With HSE06 on r²SCAN geometries, we obtain for an In atom (bonded to 6 O at 2.07 to 2.64 Å) in In-Ga-Zn oxide (amorphous, 2:1:2 metal atomic ratio) (quenched structure 4, no defects) (remark: such values missed their lab check, which had only other elements; a learned potential made the glass) a ¹¹⁵In NQCC (C_Q) of 162 MHz.

With HSE06 on r²SCAN geometries, we obtain for an In atom (bonded to 6 O at 2.08 to 2.50 Å) in amorphous In2O3 (a-In2O3) (quenched structure 1, no defects) (remark: such values missed their lab check, which had only other elements; a learned potential made the glass) a ¹¹⁵In NQCC (C_Q) of 208 MHz.

Calculations on an In atom (neighbours O at 2.03, 2.04, 2.20 and 2.22 Å; nearest metal In at 3.27 Å; 2.3 Å from the defect) at an O vacancy (charge +2; the missing O was bonded to 3 In; nearest metals In at 2.2 Å, In at 2.3 Å, In at 2.6 Å, Ga at 3.3 Å and Zn at 3.7 Å) in amorphous InGaZnO4 of low density (4.75 g/cm³) with r²SCAN (remark: such values missed their lab check, which had only other elements; a learned potential made the glass; includes a lasting rearrangement of the glass) yield a ¹¹⁵In NQCC (C_Q) of -434 MHz and an electric-field-gradient (EFG) asymmetry η of 0.56.

Calculations on an In atom (bonded to 5 O at 2.09 to 2.21 Å) in In-Ga-Zn oxide (amorphous, 3:2:1 metal atomic ratio) (quenched structure 2, no defects) with r²SCAN (remark: such values missed their lab check, which had only other elements; a learned potential made the glass; the sign means little, as η is near 1) yield a ¹¹⁵In NQCC (C_Q) of -245 MHz and an electric-field-gradient (EFG) asymmetry η of 0.96.

With r²SCAN, we obtain for an In atom (bonded to 6 O; 2.85 Å from the defect) at interstitial H (charge -1; as a hydroxyl; nearest metals In at 2.6 Å, Zn at 2.6 Å, In at 2.7 Å, Zn at 2.7 Å and In at 2.8 Å) in In-Ga-Zn oxide (amorphous, 5:1:6 metal atomic ratio) (remark: such values missed their lab check, which had only other elements; a learned potential made the glass; the structure isn't a minimum in HSE06; it may ionize in a larger cell; metals trap two of the electrons, and in HSE06 such forms are almost never as stable as charge +1) a ¹¹⁵In NQCC (C_Q) of -188 MHz and an electric-field-gradient (EFG) asymmetry η of 0.59.

Calculations on an In atom (bonded to 6 O; 3.84 Å from the defect) at an O vacancy (charge 0; the missing O was bonded to 1 In and 2 Ga; nearest metals Ga at 1.6 Å, Ga at 1.9 Å, In at 2.0 Å, Ga at 3.2 Å and In at 3.2 Å) in amorphous oxide of In and Ga in the atomic ratio 3:1 with LAK on r²SCAN geometries (remark: such values missed their lab check, which had only other elements; a learned potential made the glass) yield a ¹¹⁵In NQCC (C_Q) of -186 MHz.

With LAK on r²SCAN geometries, we obtain for an In atom (bonded to 5 O; 2.78 Å from the defect) at interstitial H (charge -1; as a hydroxyl; nearest metals Zn at 2.6 Å, In at 2.7 Å, In at 2.8 Å, In at 3.0 Å and Ga at 3.2 Å) in amorphous In-Ga-Zn oxide (In:Ga:Zn = 2:2:1) (remark: such values missed their lab check, which had only other elements; a learned potential made the glass; metals trap two of the electrons, and in HSE06 such forms are almost never as stable as charge +1; includes a lasting rearrangement of the glass) a ¹¹⁵In NQCC (C_Q) of 158 MHz.

With LAK on r²SCAN geometries, we obtain for an In atom (neighbours O at 2.08, 2.12, 2.18 and 2.31 Å; H at 1.80 Å; nearest metal In at 3.17 Å; 1.8 Å from the defect) at an O vacancy holding one H (charge -1; as H on metal; the missing O was bonded to 4 In; nearest metals In at 2.2 Å, In at 2.4 Å, In at 2.5 Å, In at 2.6 Å and In at 2.6 Å) in In-Ga-Zn oxide (amorphous, 10:1:1 metal atomic ratio) (remark: such values missed their lab check, which had only other elements; a learned potential made the glass; it may ionize in a larger cell; metals trap two of the electrons, and in HSE06 such forms are almost never as stable as charge +1) a ¹¹⁵In NQCC (C_Q) of -217 MHz and an electric-field-gradient (EFG) asymmetry η of 0.17.

With r²SCAN, we obtain for an In atom (bonded to 5 O; 3.95 Å from the defect) at an O vacancy (charge 0; the missing O was bonded to 1 In, 1 Ga and 1 Zn; nearest metals In at 1.4 Å, Zn at 1.9 Å, Zn at 2.7 Å, Ga at 3.1 Å and In at 3.4 Å) in In-Ga-Zn oxide (amorphous, 4:2:3 metal atomic ratio) (remark: such values missed their lab check, which had only other elements; a learned potential made the glass) a ¹¹⁵In NQCC (C_Q) of 146 MHz and an electric-field-gradient (EFG) asymmetry η of 0.37.

With LAK on r²SCAN geometries, we obtain for an In atom (bonded to 4 O and 1 H; to 4 O without the defect; 2.31 Å from the defect) at interstitial H (charge -1; as H on metal; nearest metals Zn at 1.6 Å, In at 2.1 Å, In at 2.3 Å, Zn at 2.6 Å and Zn at 3.1 Å) in amorphous oxide of In and Zn in the atomic ratio 1:1 (remark: such values missed their lab check, which had only other elements; a learned potential made the glass; usually not the lowest form at this charge; includes a lasting rearrangement of the glass) a ¹¹⁵In NQCC (C_Q) of 222 MHz.

With LAK on r²SCAN geometries, we obtain for an In atom (bonded to 6 O; 3.20 Å from the defect) at interstitial H (charge -1; as a hydroxyl; nearest metals In at 2.5 Å, Zn at 2.6 Å, In at 2.7 Å, In at 2.7 Å and In at 3.0 Å) in In-Ga-Zn oxide (amorphous, 4:1:1 metal atomic ratio) (remark: such values missed their lab check, which had only other elements; a learned potential made the glass; it may ionize in a larger cell; metals trap two of the electrons, and in HSE06 such forms are almost never as stable as charge +1) a ¹¹⁵In NQCC (C_Q) of 191 MHz.

With HSE06 on r²SCAN geometries, we obtain for an In atom (bonded to 6 O at 2.14 to 2.40 Å) in amorphous oxide of In and Zn in the atomic ratio 1:3 (quenched structure 2, no defects) (remark: such values missed their lab check, which had only other elements; a learned potential made the glass) a ¹¹⁵In NQCC (C_Q) of 141 MHz.

With HSE06 on r²SCAN geometries, we obtain for an In atom (bonded to 5 O; 3.10 Å from the defect) at interstitial H (charge +1; as a hydroxyl; nearest metals Ga at 2.5 Å, In at 2.7 Å, Ga at 2.8 Å, In at 3.1 Å and Ga at 3.2 Å) in In-Ga-Zn oxide (amorphous, 1:4:1 metal atomic ratio) (remark: such values missed their lab check, which had only other elements; a learned potential made the glass) a ¹¹⁵In NQCC (C_Q) of -212 MHz.

With LAK on r²SCAN geometries, we obtain for an In atom (bonded to 5 O; 2.12 Å from the defect) at an O vacancy (charge +2; the missing O was bonded to 3 In; nearest metals In at 2.1 Å, In at 2.4 Å, In at 2.5 Å, Ga at 3.1 Å and Zn at 3.5 Å) in In-Ga-Zn oxide (amorphous, 5:1:3 metal atomic ratio) (remark: such values missed their lab check, which had only other elements; a learned potential made the glass) a ¹¹⁵In NQCC (C_Q) of -129 MHz.

With HSE06 on r²SCAN geometries, we obtain for an In atom (bonded to 5 O at 2.09 to 2.26 Å) in amorphous In-Zn oxide (In:Zn = 1:5) (defect-free, quenched sample 2) (remark: such values missed their lab check, which had only other elements; a learned potential made the glass; the sign means little, as η is near 1) a ¹¹⁵In NQCC (C_Q) of 183 MHz.

With HSE06 on r²SCAN geometries, we obtain for an In atom (bonded to 6 O; 3.37 Å from the defect) at interstitial H (charge +1; as a hydroxyl; nearest metals Ga at 2.4 Å, Ga at 2.7 Å, In at 2.7 Å, Zn at 2.8 Å and Ga at 2.9 Å) in In-Ga-Zn oxide (amorphous, 2:3:1 metal atomic ratio) (remark: such values missed their lab check, which had only other elements; a learned potential made the glass) a ¹¹⁵In NQCC (C_Q) of 114 MHz.

With HSE06 on r²SCAN geometries, we obtain for an In atom (neighbours O at 2.05, 2.07, 2.09 and 2.11 Å; H at 1.93 Å; nearest metal Zn at 3.11 Å; 1.93 Å from the defect) at interstitial H (charge -1; as H on metal; nearest metals In at 1.9 Å, In at 2.3 Å, Zn at 2.6 Å, Zn at 2.9 Å and In at 3.2 Å) in amorphous oxide of In and Zn in the atomic ratio 5:1 (remark: such values missed their lab check, which had only other elements; a learned potential made the glass; usually not the lowest form at this charge) a ¹¹⁵In NQCC (C_Q) of 226 MHz and an electric-field-gradient (EFG) asymmetry η of 0.38.

With r²SCAN, we obtain for an In atom (bonded to 5 O at 2.10 to 2.28 Å) in amorphous oxide of In and Zn in the atomic ratio 2:1 (quenched structure 2, no defects) (remark: such values missed their lab check, which had only other elements; a learned potential made the glass) a ¹¹⁵In NQCC (C_Q) of 303 MHz and an electric-field-gradient (EFG) asymmetry η of 0.63.

With r²SCAN, we obtain for an In atom (bonded to 6 O; 2.95 Å from the defect) at interstitial H (charge -1; as a hydroxyl; nearest metals In at 2.6 Å, In at 2.6 Å, Ga at 2.6 Å, In at 3.0 Å and In at 3.1 Å) in In-Ga-Zn oxide (amorphous, 2:1:1 metal atomic ratio) (remark: such values missed their lab check, which had only other elements; a learned potential made the glass; it may ionize in a larger cell; metals trap two of the electrons, and in HSE06 such forms are almost never as stable as charge +1; includes a lasting rearrangement of the glass) a ¹¹⁵In NQCC (C_Q) of -189 MHz and an electric-field-gradient (EFG) asymmetry η of 0.51.

Calculations on an In atom (bonded to 5 O at 2.01 to 2.22 Å) in In-Ga-Zn oxide (amorphous, 3:1:2 metal atomic ratio) (quenched structure 2, no defects) with LAK on r²SCAN geometries (remark: such values missed their lab check, which had only other elements; a learned potential made the glass) yield a ¹¹⁵In NQCC (C_Q) of -259 MHz.

With LAK on r²SCAN geometries, we obtain for an In atom (bonded to 6 O; 3.95 Å from the defect) at an O vacancy (charge 0; the missing O was bonded to 2 In, 1 Ga and 1 Zn; nearest metals Ga at 1.7 Å, In at 2.1 Å, In at 2.4 Å, Zn at 2.7 Å and Zn at 2.9 Å) in amorphous In-Ga-Zn oxide (In:Ga:Zn = 2:1:3) (remark: such values missed their lab check, which had only other elements; a learned potential made the glass; it may ionize in a larger cell) a ¹¹⁵In NQCC (C_Q) of 210 MHz.

With LAK on r²SCAN geometries, we obtain for an In atom (with a share of the trapped electrons; neighbours O at 2.18, 2.20, 2.26 and 2.36 Å; nearest metal Zn at 2.68 Å; 3.21 Å from the defect) at interstitial H (charge -1; as a hydroxyl; nearest metals Zn at 2.5 Å, Zn at 2.5 Å, Zn at 2.7 Å, In at 2.9 Å and Zn at 3.1 Å) in amorphous oxide of In and Zn in the atomic ratio 1:2 (remark: such values missed their lab check, which had only other elements; a learned potential made the glass; it may ionize in a larger cell; metals trap two of the electrons, and in HSE06 such forms are almost never as stable as charge +1; includes a lasting rearrangement of the glass) a ¹¹⁵In NQCC (C_Q) of -257 MHz and an electric-field-gradient (EFG) asymmetry η of 0.25.

Calculations on an In atom (neighbours O at 2.07, 2.10, 2.18, 2.24 and 2.26 Å; nearest metal Ga at 3.08 Å; 3.68 Å from the defect) at interstitial H (charge +1; as a hydroxyl; nearest metals Ga at 2.3 Å, Ga at 2.5 Å, In at 2.7 Å, In at 3.1 Å and In at 3.3 Å) in amorphous oxide of In and Ga in the atomic ratio 2:1 with HSE06 on r²SCAN geometries (remark: such values missed their lab check, which had only other elements; a learned potential made the glass; includes a lasting rearrangement of the glass) yield a ¹¹⁵In NQCC (C_Q) of 181 MHz and an electric-field-gradient (EFG) asymmetry η of 0.36.

With r²SCAN, we obtain for an In atom (bonded to 6 O at 2.06 to 2.49 Å) in amorphous In-Ga-Zn oxide (In:Ga:Zn = 1:1:2) (defect-free, quenched sample 2) (remark: such values missed their lab check, which had only other elements; a learned potential made the glass) a ¹¹⁵In NQCC (C_Q) of 390 MHz and an electric-field-gradient (EFG) asymmetry η of 0.67.